DFT results

At the ωB97X-D3(BJ) level, the product complex of the gas-phase reaction Hf(CH3O)(MeCp)2(CH3) + SiH(NH2)3 → HfH(CH3O)(MeCp)(CH3) + Si(NH2)3(cyclo[C(CH3)CHCHCHCH]) (singlet; second reactant: a molecular model of a hydride on nitride; surface modeled: silicon nitride) shows a Hf-Si MBO (additional reactant–reactant bond) of 0.14 and a net charge of the first reactant fragment from Hirshfeld population analysis of -0.18 e.